Simulation summary

Within GGA-PBEsol, orthorhombic Hg3ZnSeTe3 (Pmm2, No. 25) is found to have a formation energy of -0.2 eV per atom.
La3TiAlS7 (P63) was studied in MACE-MPA-0 (machine-learned potential), where its formation energy equals -1.9 eV per atom.
Within PET-OMAD-S+D3(BJ) (machine-learned potential), GeGaSbSe (P3m1) (remark: doubtful: it relaxed to a cell whose proportions differ from the given one's by over 8%) is found to have a formation energy of -0.2 eV per atom.
Within r²SCAN, tetragonal Hf2ZrIn4 intermetallic (P4/mbm, No. 127) is found to have a formation energy of -0.1 eV per atom.
Y2Ni3 (Cmce) was studied in GGA-PBEsol, where its formation energy equals -0.4 eV per atom.
An atomically thin sheet of orthorhombic Cr2Te2BrI (Pmm2, No. 25) (1 layer thick) was studied in rVV10, where its formation energy equals -0.4 eV per atom.
orthorhombic Sr2IrAuIn4 intermetallic (Amm2, No. 38) was studied in r2SCAN+SOC (remark: doubtful: it includes the strain energy of another functional's geometry), where its formation energy equals -0.6 eV per atom.
monoclinic Sb4S3Te3 (P2/m, No. 10) was studied in TPSS (remark: doubtful: it includes the strain energy of another functional's geometry), where its formation energy equals -0.1 eV per atom.
tetragonal ruthenium iridium oxide RuIrO4 (I4_1md, No. 109) was studied in r²SCAN, where its formation energy equals -1.1 eV per atom.
Within GAM, YCuAs2 (I4/mmm) (remark: doubtful: it includes the strain energy of another functional's geometry) is found to have a formation energy of -0.4 eV per atom.
tetragonal barium palladium germanide BaPd4Ge4 (I4/m, No. 87) was studied in SCAN+rVV10 (remark: doubtful: it includes the strain energy of another functional's geometry), where its formation energy equals -0.6 eV per atom.
α-ThCl4 was studied in r²SCAN, where its formation energy equals -2.5 eV per atom. Measurements on it find a formation enthalpy of -1186.8 kJ/mol (tetragonal, 298 K).
Within GGA-PBEsol, CsRbAuP (Ama2) is found to have a formation energy of -0.5 eV per atom.
rhombohedral Sc4Pt3Ga intermetallic (R-3m, No. 166) was studied in r2SCAN+SOC (remark: doubtful: it includes the strain energy of another functional's geometry), where its formation energy equals -1.1 eV per atom.
monoclinic Al12Co2Ni intermetallic (C2/m, No. 12) was studied in r2SCAN-L (remark: doubtful: it includes the strain energy of another functional's geometry), where its formation energy equals -0.2 eV per atom.
cubic MgLa2Zn intermetallic (Fm-3m, No. 225) was studied in r²SCAN, where its formation energy equals -0.2 eV per atom.
tetragonal HfPtPd2 intermetallic (I4/mmm, No. 139) was studied in r²SCAN, where its formation energy equals -0.9 eV per atom.
Within HSE, BaPt2Cu2Au (Cccm) is found to have a formation energy of -0.4 eV per atom.
Within r²SCAN, trigonal Al2SiGeO6 (P31m, No. 157) is found to have a formation energy of -2.8 eV per atom.
Within r²SCAN, monoclinic Ba4SnPbBi5 intermetallic (Pm, No. 6) is found to have a formation energy of -0.8 eV per atom.
Within HSE, tetragonal Nb5Pd4Au intermetallic (P4/mmm, No. 123) (remark: doubtful: it includes the strain energy of another functional's geometry) is found to have a formation energy of -0.3 eV per atom.
trigonal HgZn5Se2Te4 (P3, No. 143) was studied in PBEsol+D3(BJ) (remark: doubtful: it includes the strain energy of another functional's geometry), where its formation energy equals -0.3 eV per atom.
monoclinic hafnium telluride HfTe5 (Cm, No. 8) was studied in LDA, where its formation energy equals -0.4 eV per atom.
triclinic Nb3W2Mo3 intermetallic (P-1, No. 2) was studied in optB88-vdW (remark: doubtful: it includes the strain energy of another functional's geometry), where its formation energy equals -0.1 eV per atom.
SnBi4S7 (Cm) was studied in PET-MAD-S 1.6 (machine-learned potential), where its formation energy equals -0.4 eV per atom.
tetragonal Ir2RhPt12 intermetallic (I4/m, No. 87) was studied in vdW-DF2, where its formation energy equals 0.0 eV per atom.
Within r²SCAN, Ca2Ni2Ge (C2/c) is found to have a formation energy of -0.4 eV per atom.
Within r2SCAN+D3(BJ), an atomically thin sheet of monoclinic aluminum selenide Al2Se5 (C2/m, No. 12) (1 layer thick) is found to have a formation energy of -0.6 eV per atom.
monoclinic strontium niobium oxide SrNb2O6 (C2/m, No. 12) was studied in LAK (remark: doubtful: it includes the strain energy of another functional's geometry), where its formation energy equals -3.2 eV per atom.
Within HSE, tetragonal strontium molybdenum tungsten oxide Sr2MoWO8 (I-4m2, No. 119) is found to have a formation energy of -2.6 eV per atom.
In4PAs3 (R-3m) was studied in LDA (remark: doubtful: it includes the strain energy of another functional's geometry), where its formation energy equals -0.1 eV per atom.
Within r²SCAN, monoclinic niobium tantalum nitride Nb3Ta2N5 (Cm, No. 8) is found to have a formation energy of -1.4 eV per atom.